Computed values

At the r²SCAN+rVV10 level, Sr-doped tetragonal (P42/nmc) Hf0.5Zr0.5O2 with Sr on 6.25% of cation sites and compensating vacancies on 3.12% of O sites (0% biaxial strain relative to the polar phase's (001) plane, lowest-energy orientation for this phase, one Hf15Zr15Sr2O62 SQS cell) (remark: the tetragonal cell is distorted, and is tetragonal only on average) shows a mean Born charge of strontium of 2.60 e, a mean Born charge of hafnium of 5.21 e, a mean Born charge of zirconium of 5.31 e and a mean Born charge of oxygen of -2.63 e. At the r²SCAN+rVV10 level, the band of the bend of CH bonded to two C (mixed with the C-C stretch of CH bonded to two C; skeletal bend at C bonded to two C and N; the 2nd highest in wavenumber of 9 such; one mode per cell) at the reacting site after the step OH* + aniline → NHPh* + H2O on hydroxylated monoclinic HfO2(-111), with 2.3 terminal OH and 2.3 bridging OH per nm² (1.3 nm² cell) (remark: such values missed their lab check in r2SCAN+rVV10; the product may have lower forms) shows a harm. freq. of 1475 cm^-1. According to DD-PBE0, a single N-for-O substitution in an amorphous oxide with cation composition In:Ga:Zn = 4:2:3 (original O-site coordination: 1 Zn + 2 In at 1.90, 2.05 and 2.19 Å, respectively) (remark: a learned potential made the glass; not checked against measurements, and a related check on crystals missed; a single hole may be bound too weakly; one site in one model; may include the glass's own relaxation) has an effective U of the defect of -0.18 eV. At the r²SCAN+rVV10 on rescaled rev-vdW-DF2 geometries level, substitutional Hf at the Ni site 4.0 Å below the Ni/Si-terminated NiSi(111) surface (lattice parameters b < a < c) (remark: the same calculation in rev-vdW-DF2 missed its lab check on pure metals; metastable, as a structure with a displaced host atom lies lower) shows a substitution energy of Hf for Ni relative to solid Hf and ferromagnetic bulk Ni of 2.13 eV. At the r2SCAN meta-GGA level, V_{O}-Zr_{Si} in quartz (silica) in #154 (in the q = 0 charge state) (remark: such values missed their lab check) shows an O 1s binding energy shift relative to defect-free bulk in the initial-state approximation (single atom 2.2 Å from the defect centre) of -0.19 eV, an initial-state O 1s BE shift vs. pristine bulk (one atom at 2.3 Å from the defect center, lower-valued of 2 distinct environments there) of -0.22 eV, an initial-state O 1s core-level shift (CLS, binding-energy scale) from pristine bulk for one atom in the shell 2.3 Å from the defect center, higher in value of the shell's 2 site classes of -0.15 eV, an O 1s binding energy shift relative to defect-free bulk in the initial-state approximation (single atom 3.0 Å from the defect centre) of -0.31 eV, an O 1s binding energy shift relative to defect-free bulk in the initial-state approximation (single atom 3.2 Å from the defect centre) of -0.30 eV and an initial-state O 1s BE shift vs. pristine bulk (one atom at 3.3 Å from the defect center, lower-valued of 2 distinct environments there) of -0.25 eV. According to HSE06 hybrid DFT, the As_{Al} defect in zinc-blende aluminum antimonide has a ZPL of the conduction-band-to-defect transition (initial charge state +1) of 1.11 eV, a structural relaxation energy after a defect of charge +1 captures an electron of 0.13 eV, an avg. phonon energy (e⁻ capture at q = +1) of 29 meV, a lower bound to the Huang-Rhys S factor for electron capture at a centre in charge state +1 of 4.3, a classical energy barrier to non-radiative electron capture by the defect in charge state +1 of 1.90 eV and a luminescence band maximum for radiative capture of an electron by the defect with charge +1 of 0.98 eV. According to scalar-relativistic Hartree-Fock, an isolated system of one neutral potassium atom and one neutral tellurium atom (lowest-energy state found, zero impact parameter, as a function of c.m. collision energy) (remark: not checked against measurements) has a minimum approach distance at an energy of 1000 eV of 0.605 Å and a minimum approach distance at an energy of 3000 eV of 0.4097 Å. According to optB88-vdW//rev-vdW-DF2, OCH(O)NCHO(ads) → NCHO(ads) + HCOO(ads) on Cu(111) (remark: not checked against measurements) has an energy of reaction with all species adsorbed separately of -0.51 eV. At the transition-state theory on r²SCAN+rVV10 level, the reaction Si3H8(g) → Si2H5* + SiH3* (dissociative adsorption; Si2H5 goes to the Ge atom and SiH3 to the Si atom) at the two atoms of one dimer (bare Si and bare Ge) on otherwise H-passivated Si(001)-2×1 surface (2.36 nm² supercell) (remark: this method missed its lab check on barriers) shows a log10 k (s⁻¹) for barrier crossing from the adsorbed state, 800 °C of 10.5 and a log10 k (s⁻¹) for barrier crossing from the adsorbed state, 1000 °C of 10.8. At the HSE06 hybrid DFT level, an adatom of Ru on free-standing monolayer 2H-MoSe2 shows an equilibrium charge state at midgap of 0.00 e, a most positive stable charge state of 1 e and a lowest accessible stable charge state q of -1 e. According to r²SCAN-D4//ωB97X-D3(BJ), an intermediate of the gas-phase abstraction Ta(CH3)3Cl2 + SiH3 → Ta(CH3)3Cl + SiH3Cl (doublet, with both the old and the new bonds) (remark: not checked against measurements; strong spin-orbit coupling is left out) has a 298 K enthalpy referenced to the isolated reactants of -16.8 kJ mol⁻¹. At the r²SCAN + a Boltzmann-Landauer line model level, a polycrystalline fluorite CoSi2 interconnect line with a 1 nm nonconducting liner (trench twice as deep as wide, 295 K, diffuse walls, no grain boundaries) (remark: not checked against measurements; some of the line model's inputs missed their lab checks) shows a resistance per length, 12 nm wide trench of 657 Ω/μm. At the DFT-LDA level, polar o-ZrO2 with 6.25% of the cations replaced by In and 1.56% of the O sites left vacant as compensation ((111) film, +2% biaxial strain, Zr30In2O63 SQS cell, single domain, axis 1 = long axis, axis 3 ∥ P (fluorite reference)) (remark: not checked against measurements) shows a stiffness coefficient C11 of 326 GPa, a stiffness coefficient C22 of 368 GPa, a stiffness coefficient C33 of 367 GPa, a stiffness coefficient C23 of 123 GPa, a stiffness coefficient C13 of 103 GPa and a stiffness coefficient C12 of 128 GPa. According to HSE06 on r²SCAN+rVV10 geometries, Hf0.5Zr0.5O2 (Pca2₁) ((111) film, in-plane biaxial strain +3%, a single quasi-random Hf16Zr16O64 configuration) (remark: not checked against measurements) has a calculated band gap of 5.64 eV. At the scalar-relativistic r²SCAN level, an isolated system of one neutral palladium atom and one neutral lanthanum atom (energetically most favorable electronic state identified) shows an energy of the next electron configuration found above the lowest at 1.6 Å separation of 0.15 eV, an energy of the next electron configuration found above the lowest at 1.8 Å separation of 0.07 eV, an energy of the next electron configuration found above the lowest at 2 Å separation of 0.14 eV and an energy of the next electron configuration found above the lowest at 2.2 Å separation of 0.09 eV. According to r2SCAN meta-GGA, an O atom (bonded to 1 Ga and 2 Zn; 3.14 Å from the defect) at an O vacancy holding one H (charge +1; as H on metal; the missing O was bonded to 2 Ga and 1 Zn; nearest metals Ga at 1.8 Å, Ga at 2.1 Å, Ga at 3.2 Å, Zn at 3.4 Å and Zn at 3.4 Å) in amorphous phase of In-Ga-Zn-O with 1:1:2 cation stoichiometry (remark: not checked against measurements; a learned potential made the glass; includes a lasting rearrangement of the glass; without the cell's charged background, about 0.2 eV higher per unit of positive charge; with the core hole its sign may differ) has a ΔE_B(O 1s, initial state) with respect to the pristine-film O average of -0.04 eV and an initial-state O 1s core-level shift (CLS) from the same atom's binding energy in the pristine structure of 0.05 eV.